First-principles data

## N adatom on clean InP(110), coverage 0.68 per nm²
r²SCAN+rVV10 results
remark: a bond of the surface opens
shortest bond from adsorbate N to surface In: 2.11 Å
shortest bond from adsorbate N to surface P: 1.65 Å

## SiMe2(NMe2)2 adsorbed on bare bixbyite In2O3(111), coverage 0.56 per nm², intact
r²SCAN+rVV10 results
shortest bond from adsorbate N to surface In: 2.42 Å
largest change in Si-N bond length on adsorption: 0.103 Å
largest change in C-N bond length on adsorption: 0.041 Å
largest change in Si-C bond length on adsorption: -0.018 Å

## NH3 adsorbed on bare InAs(110), coverage 0.64 per nm², intact
r²SCAN+rVV10 results
shortest bond from adsorbate N to surface In: 2.34 Å
largest change in N-H bond length on adsorption: 0.008 Å